DFT results

Calculations on lutetium hafnium tantalum oxide (LuHfTaO6) [P-1] with r2SCAN meta-GGA yield a calculated electronic band gap of 4.56 eV. With the learned potential PET-MAD, at its own relaxed structure and not DFT's, we obtain for SnMgO4H2 [P1] an equilibrium volume predicted by a machine-learned interatomic potential of 10.06 Å³ per atom, a formation energy from a machine learning potential at its own optimized geometries of -1.869 eV/atom and a machine-learned force field energy above the hull of competing phases at MLFF-optimised geometries of 2 meV per atom. Calculations on potassium ruthenium arsenide (KRu2As2) [I4/mmm] with r2SCAN meta-GGA yield a cell volume per atom of 21.6 Å³ per atom. Calculations on TlBi2O4Br [P4/mmm] with r²SCANh yield a ΔE_f of -1.11 eV/atom. Calculations on Mo4VGeB2 [I4/mcm] (non-spin-polarized) with r2SCAN meta-GGA yield a cell volume per atom of 12.5 Å³ per atom. Calculations on Ag7O8 [Pm-3] with r2SCAN meta-GGA yield a total magnetic moment per atom of 0.00 μB per atom. Calculations on Rh4Be5 intermetallic [P-31m] with r2SCAN meta-GGA yield a ΔE_f of -0.62 eV/atom. With r2SCAN meta-GGA, we obtain for rhodium molybdenum fluoride (RhMoF6) [Fm-3m] a ΔE_f of -2.16 eV/atom. With r²SCAN+rVV10, we obtain for Hg2Ni3PdS6 [P-3m1] a calculated density of 7.01 g/cc, a cohesive energy (E_coh) of 3.65 eV/atom and an electronic DOS g(E_F) of 0.194 per eV per atom. With r²SCAN+U+rVV10, we obtain for silver palladium molybdenum chloride (AgPdMoCl6) [C2/m] a ΔE_f of -0.89 eV/atom. Calculations on zinc manganese oxide (ZnMnO2) [P3m1] with r²SCAN+U yield a maximum local magnetic moment of 3.98 μ_B, a μ_0M of 0.00 T and an E(lowest non-FM order) − E(FM) of -111 meV per magnetic atom. Calculations on cesium calcium thorium chloride (CsCaThCl7) [Cmcm] with r²SCAN+rVV10 yield a total magnetic moment per atom of 0.00 μB per atom. Calculations on Pt2ZnGa3 intermetallic [P-4m2] with r2SCAN meta-GGA yield a bulk modulus B of 131 GPa. Calculations on chromium platinum germanide (Cr2Pt4Ge) [I4/mmm] with GGA-PBE yield a ΔE_f of -0.34 eV/atom. With r2SCAN meta-GGA, we obtain for gadolinium beryllium germanide (GdBeGe) [P-6m2] a total magnetic moment per atom of 2.53 μB per atom. With GGA-PBE, we obtain for potassium copper manganese sulfide (KCuMn3S4) [Ima2] a maximum local magnetic moment of 3.32 μ_B, a μ_0M of 0.00 T and an E(lowest non-FM order) − E(FM) of -396 meV per magnetic atom. Calculations on β-Li3N [P63/mmc] with r2SCAN meta-GGA yield a calculated density of 1.72 g/cc, an energy relative to competing phases of 8 meV per atom and a cohesive energy (E_coh) of 2.82 eV/atom. Measurements on Li3N (phase not stated) find a density of 1.27 g/cm³ (hexagonal). With r²SCAN+D4, we obtain for C2H6O4N2S [C2] (non-spin-polarized) a ΔE_f of -0.61 eV/atom. Calculations on barium nickel fluoride (Ba5Ni5F29) [P1] with r²SCAN+U yield a calculated density of 4.02 g/cc and an energy relative to competing phases of 46 meV per atom. Calculations on Hf4O5N2 [Cm] with HSE06 hybrid DFT yield a total magnetic moment per atom of 0.00 μB per atom. Calculations on potassium sodium molybdenum fluoride (K2NaMoF6) [I4/m] with GGA-PBE yield a ΔE_f of -2.63 eV/atom. Calculations on Ca2PdBe3 intermetallic [R-3m] with r2SCAN meta-GGA yield a cell volume per atom of 16.4 Å³ per atom. Calculations on cesium magnesium vanadium fluoride (Cs2MgVF6) [Fm-3m] with r2SCAN meta-GGA yield a cell volume per atom of 15.1 Å³ per atom. Calculations on Pt2Ag2Au5In3 intermetallic [P4/mmm] with r2SCAN meta-GGA yield a calculated electronic band gap of 0.00 eV.